First-principles data

## CHC* + O* → C2* + OH* on Cu(111)
optB88-vdW//rev-vdW-DF2 results
remark: not checked against measurements
energy change of the surface reaction, each species adsorbed on its own: -0.01 eV